Simulation summary

| crystal | symmetry | case | theory | remark | result |
|---|---|---|---|---|---|
| germanium | Fd-3m, No. 227 | nickel replacing germanium at the Shockley partial of 90° character, Burgers vector 1/6⟨112⟩, line along ⟨110⟩, glide plane (111), core structure: glide set, with the single-period reconstruction, one defect per 16.1 Å of line | r2SCAN | this method missed its lab check in Si; the clean core has a lower form, which was corrected for | segregation energy to the dislocation for charge state -1, sign chosen so that positive means attraction 1.06 eV; segregation energy to the dislocation for charge state 0, sign chosen so that positive means attraction 1.09 eV |
| elemental tantalum | Im-3m, No. 229 | F occupying an interstitial site at a ⟨100⟩ dislocation of edge character, b = ⟨100⟩, ξ ∥ ⟨011⟩, (011) glide plane, defect repeated periodically every 9.3 Å along the line | r2SCAN on PBEsol geometries | this method missed its lab check | dislocation binding energy Eb (Eb > 0 means attraction) 1.66 eV |